First-principles data

rhombohedral ScSiSe$_3$ (space group R$\bar{3}$, no. 148), atomically thin sheet, 1 layer by MACE-MPA-0+D3(BJ) (machine-learned potential) -> cleavage energy E$_{cl}$ 0.3 J m-2
Y4RuPt3 (space group P4/mmm), Hf substituting for Y (14-fold site), 1 in 16 by rMS-RPBEl -> density of states within about 0.4 eV of the Fermi energy 0.445 states/eV per atom
monoclinic FeZrBr$_6$ (space group C2/m, no. 12), chromium atom occupying an iron lattice site, 1 in 4 by rVV10 -> unit-cell parameter a 6.586 Å, cell length b 11.42 Å, lattice constant c 6.270 Å, mean dopant-site bond length (CN = 6) 2.551 Å, ΔV/V (per-atom volumes) 0.225 %
Nb3ReSe8, Ta(Nb) (site 3 of 3) in a sheet, 1 in 9 by MACE-MPA-0 (machine-learned potential) -> substitution energy -0.2 eV
tetragonal Sn$_2$Mg$_2$S$_3$Te (space group P4mm, no. 99) by r2SCAN -> unit-cell parameter a 3.802 Å, lattice constant c 14.21 Å, mass per unit volume 4.121 g cm⁻³, average nearest-neighbor distance 2.676 Å, avg. distance from Sn to its 4 NNs 2.891 Å
triclinic Na$_3$Cu$_3$P$_2$Se$_7$S (space group P1, no. 1) by PBEsol+D3 (remark: doubtful: it includes the strain energy of another functional's geometry) -> ΔE$_{mix}$ vs. P1 Na$_3$Cu$_3$P$_2$S$_8$ and P1 Na$_3$Cu$_3$P$_2$Se$_8$ -5.165 meV atom⁻¹
La4IrPdTe2 (space group P2/m), neutral Ir vacancy, 32-atom cell, from the pure elements by PET-MAD-S 1.6 (machine-learned potential) -> ΔE$_f$ 2.2 eV
rhombohedral In$_6$AlN$_7$ (space group R3m, no. 160) by PBEsol -> K$_0$ 142 GPa
hexagonal CrSnO$_2$ (space group P6$_3$/mmc, no. 194), bismuth atom occupying a tin lattice site, 1 in 8 by LDA (remark: doubtful: it includes the strain energy of another functional's geometry) -> substitution energy 0.8 eV
Ca2Ir3PdGe4 (space group P-4m2), neutral Ge interstitial, 30-atom cell by PBEsol -> density of states within about 0.4 eV of the Fermi energy 0.467 states/eV per atom
monoclinic TaMoS$_2$Se$_2$ (space group P2/m, no. 10), atomically thin sheet, 2 layers by LDA -> density of states within about 0.2 eV of the Fermi energy 0.554 states/eV per atom
monoclinic Ga$_3$Al$_3$NAs$_5$ (space group Pm, no. 6), neutral gallium-site vacancy (site 3 of 3), 24-atom cell, from the pure elements by HSE06 (remark: doubtful: it includes the strain energy of another functional's geometry) -> ΔE$_f$ 4.0 eV
orthorhombic YbMgGe(100) surface (space group Pnma, no. 62), 3.6 Å film by SevenNet-l3i5 (machine-learned potential) -> surface energy 0.7 J m-2
tetragonal VRu$_3$Si$_2$ (space group P4/mmm, no. 123), neutral ruthenium-site vacancy (14-fold site), 24-atom cell by v2-sregTM -> density of states within about 0.4 eV of the Fermi energy 0.487 states/eV per atom, spin polarisation near the Fermi level 18.10 %, cell spin magnetic moment 3.083 Bohr magnetons, maximum spin magnetic moment on a single atom 0.725 Bohr magnetons
tetragonal Ag$_4$Pt$_5$ (space group I4/mmm, no. 139) by LDA (VWN) -> density of states within about 0.4 eV of the Fermi energy 0.958 states/eV per atom
Ta6RhPt5 (space group Immm), (001) surface, 11.8 Å film by SCAN+rVV10 -> WF 4.7 eV
monoclinic MgAu$_2$F$_8$ (space group C2/m, no. 12) by r2SCAN+D3(BJ) (remark: doubtful) -> effective mass of electrons 1.22 mₑ
orthorhombic LaPtAl (space group Pnma, no. 62), iridium atom occupying a platinum lattice site, 1 in 8 by r2SCAN-L -> density of states within about 0.4 eV of the Fermi energy 0.496 states/eV per atom
tetragonal TaNbW$_2$ (space group P4/mmm, no. 123), titanium atom occupying a niobium lattice site, 1 in 8 by r2SCAN -> density of states within about 0.4 eV of the Fermi energy 0.799 states/eV per atom
tetragonal Hf$_4$Ta$_3$NbN$_4$ (space group I4mm, no. 107) by r2SCAN+SOC -> density of states within about 0.4 eV of the Fermi energy 0.437 states/eV per atom, ΔE$_{mix}$ vs. P4/nmm HfNbN and P4/nmm HfTaN 0.902 meV atom⁻¹
orthorhombic Cs$_4$AuBr$_3$ (space group Cmmm, no. 65), neutral bromine-site vacancy (site 2 of 2), 32-atom cell by SOGGA -> cell spin magnetic moment 1.004 Bohr magnetons, maximum spin magnetic moment on a single atom 0.009 Bohr magnetons
monoclinic Hf$_2$Zr$_2$S$_7$Se (space group Cm, no. 8), atomically thin sheet, 1 layer by r2SCAN+D3(BJ) -> electron affinity χ 5.2 eV
Lu2SnCl2 (space group P-3m1), sheet, 2 layers by LDA -> cleavage energy E$_{cl}$ 0.1 J m-2
tetragonal V$_2$MoSi$_2$ (space group P4/mbm, no. 127) by r2SCAN -> average volume per atom 13 Å3/atom
tetragonal Pd$_5$Ni(101) surface (space group P4/mmm, no. 123), 7.9 Å film by MEAM (force field) -> surface energy 1.7 J m-2
NiTi (space group P21/m), (100) surface, 8.4 Å film by PBEsol -> surface energy 2.3 J m-2
hexagonal ZrO (space group P$\bar{6}$2m, no. 189), indium atom occupying a zirconium lattice site (6-fold site), 1 in 18 by HISS (remark: doubtful: the cell isn't fully relaxed) -> density of states within about 0.4 eV of the Fermi energy 0.162 states/eV per atom
Cs2Tl3Cl5 (space group C2/m) by optB88-vdW -> hole effective mass (harmonic mean over directions) 2.398 mₑ
rhombohedral SrCa$_2$Zn$_2$Si$_2$ (space group R$\bar{3}$m, no. 166), neutral strontium antisite on the calcium site, 28-atom cell by PBEsol -> density of states within about 0.4 eV of the Fermi energy 0.478 states/eV per atom
trigonal Sc$_4$InAlN$_6$ (space group P3m1, no. 156), oxygen atom occupying a nitrogen lattice site (site 1 of 6), 1 in 24 by HSE06 (remark: doubtful: the k-mesh, or the interpolation on it, may be too coarse) -> computed widest DOS gap near the Fermi level E$_F$ 1.540 eV
monoclinic In$_6$NP$_3$As$_2$ (space group Pm, no. 6), germanium atom occupying an indium lattice site (site 2 of 6), 1 in 12 by SCAN+rVV10 (remark: doubtful: it includes the strain energy of another functional's geometry) -> substitution energy 0.5 eV
orthorhombic YAlO$_3$(001) surface (space group Pnma, no. 62), 10.3 Å film by BEEF-vdW -> IP 6.3 eV